At the HSE06 hybrid DFT level, a defect pair of selenium at a substitutional site and tellurium at a substitutional site in diamond cubic silicon (lowest-energy configuration for each charge state) (remark: a charge isn't stable at this strain) shows a ΔEf at +2% biaxial strain in the (001) plane, lowest-energy defect orientation, q = 0 of -377 meV.